First-principles data

When the silicon vacancy paired with hafnium incorporated on the silicon sublattice in low quartz (SiO₂) (charge 0, atom: Hf with 6 O at 1.89 to 2.77 Å, part of the defect) is calculated with PBEsol ΔSCF on r²SCAN geometries (remark: such values missed their lab check, which had only other elements; the frozen core may make Hf's shifts 10 to 20% too large), the Hf 4f core-level binding energy shift relative to substitutional Hf on the Si site in charge state 0 is 0.38 eV.